| formula | case | theory | remark | result |
|---|---|---|---|---|
| 180° polarization domain wall on (11-20) in wurtzite-structure Al0.500Sc0.250Y0.250N | armchair polarity-inversion boundary, single sample of random alloy occupancy over 240 sites | HSE06 on r²SCAN+rVV10 geometries | not checked against measurements | wall energy 160 mJ/m²; mean barrier for the wall to move one step, held flat 126 mJ/m² |
| Σ37 (750)[001] symmetric tilt grain boundary in fcc Al | - | r2SCAN meta-GGA | not checked against measurements | work of separation 1.75 J/m² |